LDA run on Rb₃Ge₃Br₂ClI₆ (space group Cm, #8) finished: harmonic mean of the directional hole effective masses = 0.065 m_0
PBE run on MgCd2ZnS4 (space group P3m1) finished: harmonic mean of the directional hole effective masses = 0.502 m_0
rev-vdW-DF2 run on GeSb₂SeTe₃ (space group R3m, #160) (remark: doubtful: the gap is so narrow that the bands may be inverted) finished: harmonic mean of the directional hole effective masses = 0.274 m_0
PBEsol run on Ba₂ZrHfO₆ (space group P4/mmm, #123) (remark: doubtful) finished: harmonic mean of the directional hole effective masses = 1.208 m_0
LDA run on B2CS, sheet finished: harmonic mean of the directional hole effective masses = 0.412 m_0
TPSS run on zircon-type scandium(III) phosphate (remark: doubtful) finished: harmonic mean of the directional hole effective masses = 2.478 m_0
PBE run on SnCa₂ZnHf₄O₁₂ (space group Immm, #71) finished: harmonic mean of the directional hole effective masses = 5.438 m_0
PBEsol run on Co₄SbAs₃S₄ (space group R3, #146) finished: harmonic mean of the directional hole effective masses = 0.487 m_0, mixing enthalpy with respect to P213 CoSbS and P213 CoAsS = 20.81 meV/atom
PBE+U run on TiGe₂O₆ (space group C2, #5) (remark: doubtful) finished: harmonic mean of the directional hole effective masses = 4.164 m_0
BLYP run on Li₃VS₄ (space group P4̄3m, #215) finished: harmonic mean of the directional hole effective masses = 2.055 m_0
PBEsol run on Sc₄InAlGa₂N₈ (space group P2/m, #10) finished: harmonic mean of the directional hole effective masses = 0.275 m_0, G_VRH = 136.2 GPa, modulus of elasticity (Hill average) = 329.2 GPa, frequency of the highest optical mode at Γ in the computed cell = 683.4 1/cm
r2SCAN+rVV10 run on Mo2S3Se (space group P21/m), sheet, 2 layers finished: harmonic mean of the directional hole effective masses = 1.327 m_0
PBE+D3(BJ) run on BiSbI₆ (space group R3, #146), two-dimensional (2D) nanosheet, 2 ML (remark: doubtful) finished: harmonic mean of the directional hole effective masses = 2.166 m_0
PBE+D4 run on K5BaSrSb3 (space group I-4m2) finished: harmonic mean of the directional hole effective masses = 0.504 m_0, frequency of the highest optical mode at Γ in the computed cell = 131.0 1/cm, mixing enthalpy with respect to I4/mmm K₅Sr₂Sb₃ and I4/mmm K₅Ba₂Sb₃ = 4.717 meV/atom
PBE run on Pb₆SSe₅ (space group C2/m, #12) (remark: doubtful) finished: harmonic mean of the directional hole effective masses = 0.134 m_0
r2SCAN run on Sc₈AlGaN₁₀ (space group R3̄m, #166) finished: harmonic mean of the directional hole effective masses = 0.553 m_0